Calculated properties

With r²SCAN, we obtain for Rb3Cr3TeS5 [Cm] (remark: doubtful) a mean electron effective mass of 0.57 m_e.

With r²SCAN+D4+SOC, we obtain for InAl3P3Sb [R3m, no. 160] a mean electron effective mass of 0.34 m_e.

With r²SCAN, we obtain for TiSnTe4 [I-4, no. 82] (remark: doubtful: the gap is so narrow that the bands may be inverted) a mean electron effective mass of 0.51 m_e.

Calculations on AuAlSe2 [I-42d, no. 122] with TASK yield a mean electron effective mass of 0.15 m_e.

With HSE, we obtain for Sr6Te4SSe [C2/m, no. 12] (remark: doubtful) a mean electron effective mass of 0.37 m_e.

With TASK, we obtain for keutschite (AgCu2AsS4) a mean electron effective mass of 0.64 m_e.

Calculations on SnPbSi2O8 [Cmmm] with r²SCAN yield a mean electron effective mass of 0.25 m_e.

With GGA-PBEsol, we obtain for Na8SeS3 [Pm-3m] a mean electron effective mass of 0.27 m_e.